Formula, Space group, Case, Theory, Result
PtNiGeSi, Pmn2_1, "ε_[010] = +1.5%, uniaxial", DFT (LDA), longest Si bond length in the first coordination shell 2.470 Å; avg. transverse strain εT -0.581 %
CoNiGeSi, P2_1, (010) in-plane biaxial strain of -0.5%, DFT-PBE, longest Si bond length in the first coordination shell 2.871 Å; (010) out-of-plane strain 0.514 %
SiO2, P1, -1% biaxial strain in the (001) plane, DFT-PBEsol, longest Si bond length in the first coordination shell 1.651 Å; (001) out-of-plane strain 0.924 %
ordered Ge0.5Si0.5O2, P2_1/c, "ε_[001] = -1%, uniaxial", DFT-PBE, longest Si bond length in the first coordination shell 1.861 Å; avg. transverse strain εT 0.261 %
ordered Li2Si0.5Ge0.5O3, Cm, "ε_[001] = +2.4%, uniaxial", DFT-PBEsol, longest Si bond length in the first coordination shell 1.703 Å; avg. transverse strain εT -0.594 %
YRe2SiC, Cmcm, (001) in-plane biaxial strain of +2%, DFT-PBE, longest Si bond length in the first coordination shell 2.508 Å; (001) out-of-plane strain -2.006 %
CoNi4Si10 (cobalt nickel silicide), C2/m, "ε_[010] = -1.5%, uniaxial", DFT-PBE, longest Si bond length in the first coordination shell 2.725 Å; avg. transverse strain εT 0.481 %
ZnSiO3, C2/m, +3% uniaxial strain along [010], DFT-PBE, longest Si bond length in the first coordination shell 2.022 Å; avg. transverse strain εT -0.574 %
Si2CN4, Aea2, (001) in-plane biaxial strain of -2.4%, DFT-PBEsol, longest Si bond length in the first coordination shell 1.732 Å; (001) out-of-plane strain 0.183 %
ordered NiGe0.25Si0.75, Pm, external pressure of 16 GPa, DFT-PBE, longest Si bond length in the first coordination shell 2.652 Å; relative volume variation -8.075 %
Mg2CdIn2SiO8, Cm, -1.6% biaxial strain in the (001) plane, DFT-r2SCAN, longest Si bond length in the first coordination shell 1.788 Å; (001) out-of-plane strain 2.001 %
ordered Si0.5Ge0.5, Pm, (001) in-plane biaxial strain of +1%, DFT-PBE, longest Si bond length in the first coordination shell 2.472 Å; (001) out-of-plane strain -0.315 %
GeSi2, Imm2, +0.8% biaxial strain in the (001) plane, DFT-PBEsol, longest Si bond length in the first coordination shell 2.408 Å; (001) out-of-plane strain -0.625 %
alpha-dimagnesium silicate, -, "ε_[100] = -0.8%, uniaxial", DFT-r2SCAN, longest Si bond length in the first coordination shell 1.657 Å; avg. transverse strain εT 0.166 %
TiGeSi, C2/c, +1% uniaxial strain along [100], DFT-PBE, longest Si bond length in the first coordination shell 2.867 Å; avg. transverse strain εT -0.152 %
SnGe2SiO8, Pmmm, +2% uniaxial strain along [010], DFT-PBE, longest Si bond length in the first coordination shell 1.876 Å; avg. transverse strain εT -0.247 %
PdPt3Ge2Si2, Pm, (001) in-plane biaxial strain of -2.4%, DFT-PBE, longest Si bond length in the first coordination shell 2.898 Å; (001) out-of-plane strain 2.689 %
GeSi2N4, Pm, "ε_[010] = +1%, uniaxial", DFT (LDA), longest Si bond length in the first coordination shell 1.774 Å; avg. transverse strain εT -0.201 %
SnSiO4, Cmmm, -, DFT-PBEsol, longest Si bond length in the first coordination shell 1.869 Å
MnP-type nickel monosilicide, -, external pressure of 5 GPa, DFT-PBEsol, longest Si bond length in the first coordination shell 2.635 Å; relative volume variation -2.561 %
ordered Sn0.375Si0.625, C2/c, "ε_[100] = -3.6%, uniaxial", DFT-PBE, longest Si bond length in the first coordination shell 2.631 Å; avg. transverse strain εT 0.766 %
ordered TiSi0.5Ge0.5, Pmmm, -, DFT-PBE, longest Si bond length in the first coordination shell 2.921 Å
CrB-type yttrium monosilicide, -, -, DFT-PBE, longest Si bond length in the first coordination shell 2.503 Å
ordered Sn0.5Ge0.25Si0.25O2, P2/m, (001) in-plane biaxial strain of +1.5%, DFT-PBE, longest Si bond length in the first coordination shell 1.922 Å; (001) out-of-plane strain -1.649 %
Ta5HfC3Si3, Cm, (001) in-plane biaxial strain of -1%, DFT-PBEsol, longest Si bond length in the first coordination shell 3.102 Å; (001) out-of-plane strain 0.928 %
ordered Si0.5Ge2.5N4, Cc, (001) in-plane biaxial strain of -0.8%, DFT-PBEsol, longest Si bond length in the first coordination shell 1.748 Å; (001) out-of-plane strain 0.523 %
ordered WGe0.25Si1.75, Amm2, external pressure of 8 GPa, DFT-r2SCAN, longest Si bond length in the first coordination shell 2.633 Å; relative volume variation -3.224 %
ZrGeSi2O8, P2/m, (100) in-plane biaxial strain of +1%, DFT-PBE, longest Si bond length in the first coordination shell 1.869 Å; (100) out-of-plane strain -1.019 %
ordered Sn0.2Si0.3Ge0.5, Imm2, "ε_[010] = +3%, uniaxial", DFT-r2SCAN, longest Si bond length in the first coordination shell 2.446 Å; avg. transverse strain εT -0.594 %
ordered NbTi3Si3.5Ge0.5, Pmmm, external pressure of 4 GPa, DFT-r2SCAN, longest Si bond length in the first coordination shell 2.924 Å; relative volume variation -3.025 %
ordered Zr0.5Ti0.5NbSi2, Pmm2, external pressure of 2.5 GPa, DFT-PBE, longest Si bond length in the first coordination shell 3.006 Å; relative volume variation -1.844 %
In2GeSiO7, Cm, "ε_[010] = -1%, uniaxial", DFT-PBEsol, longest Si bond length in the first coordination shell 1.655 Å; avg. transverse strain εT 0.351 %